formula; functional; remark; result
glassy 48.6Al2O3–34.9La2O3–16.5ZrO2 (mol%); r2SCAN+rVV10; a learned potential made the glass; "harmonic heat capacity at 100 K 0.189 J/g·K; harmonic heat capacity at 150 K 0.285 J/g·K; harmonic heat capacity at 200 K 0.361 J/g·K; harmonic heat capacity at 250 K 0.420 J/g·K; harmonic heat capacity at 300 K 0.464 J/g·K; harmonic heat capacity at 400 K 0.523 J/g·K"
glassy 42.8ZnO–18.9In2O3–31.4ZrO2–6.9Ga2O3 (mol%); r2SCAN+rVV10; a learned potential made the glass; "harmonic heat capacity at 500 K 0.503 J/g·K; harmonic heat capacity at 600 K 0.518 J/g·K"